DFT results

Q: What does r2SCAN+rVV10 give for the reaction O-H* + SiMeCl3 → O-SiMeCl2* + HCl (first ligand exchange) on α-cristobalite SiO₂(101) slab with 4.9 single Si–OH groups per square nanometer of surface (computational cell spanning 1.63 nm^2)?
A: The d_Si–O (newly formed bond, final state) is 1.61 Å.

Q: What does r2SCAN+rVV10 give for the etch step (*Si)(*SiH)2SiH + H2O(g) → (*SiH)2SiH(OH) + *SiH (H2O breaking the Si-Si back bond) on H/Si(110) at a coverage of one H on every top-layer Si atom (lateral cell size: 1.25 nm²)?
A: The bond length d_Si–O in the product for the bond formed in the reaction is 1.66 Å and the bond length d_Si–H in the product for the bond formed in the reaction is 1.49 Å.